Calculated properties

Task: estimate the r2SCAN result for the (11-20) surface of Ga2AlSbAs2 (P3m1) (8.2 Å film).
Answer: surface energy 0.63 J/m²

Q: What does SevenNet-l3i5 (machine-learned potential) give for the (11-20) face of Co1 Ni2 Si6 (P-3m1) (d_slab = 7.6 Å)?
A: The surface energy is 1.29 J/m².

Task: estimate the PBE result for the (010) surface of Ti2NbN3 (Immm) (4.3 Å film).
Answer: surface energy 1.24 J/m²

Task: estimate the MACE-MPA-0 (machine-learned potential) result for the (11-20) surface of CoZnAsBr (R3m) (5.3 Å film).
Answer: surface energy 0.17 J/m²